formula & system & method & remark & quadrupole coupling C_Q of ¹¹⁵In [MHz] & field-gradient asymmetry η \\
\hline
InGaZnO4 in the amorphous phase & In atom (with a share of the trapped electrons; neighbours O at 2.15, 2.20 and 2.22 Å; nearest metal In at 2.85 Å; 2.95 Å from the defect) at interstitial H (charge -1; as a hydroxyl; nearest metals Ga at 2.7 Å, In at 2.8 Å, In at 2.8 Å, Zn at 2.9 Å and In at 2.9 Å) & HSE06 on r2SCAN geometries & such values missed their lab check, which had only other elements; a learned potential made the glass; it may ionize in a larger cell; metals trap two of the electrons, and in HSE06 such forms are almost never as stable as charge +1 & -305 & 0.59 \\